First-principles data

crystal	symmetry	system	method	electron affinity [eV]
KNaSe (110)	F-43m	5.2 Å film	r²SCAN	1.32